crystal	system	functional	remark	ΔE_des (gaseous product) [eV]
amorphous Si₃N₄ with 4.3 NH₂ and 4.3 NH per 100 Å² of surface	reaction N-H* + Mn(EtCp)2 → N-Mn(EtCp)* + EtCpH (Mn(EtCp)2 = bis(ethylcyclopentadienyl)manganese), surface cell area 1.16 nm²	HSE06-D3(BJ)//r2SCAN+rVV10	not checked against measurements; its edge-sharing tetrahedra may be unusually reactive; one patch of a glass that a learned potential made; the slab has a lower form	0.90
clean platinum (111) surface	reaction C5H4N* + H2 → pyridine + H* at a full inhibitor layer of pyridine (bound by pyridine → C5H4N* + ½ H2; 4.2 per nm²), surface cell area 1.67 nm²	r2SCAN+rVV10	this method missed its lab check on layers' densities and losses	1.14
bare amorphous HfO2	reaction Mo(CO)6 → Mo(CO)5* + CO, 1.19 nm² cell	r2SCAN+rVV10	one patch of a glass that a learned potential made	0.26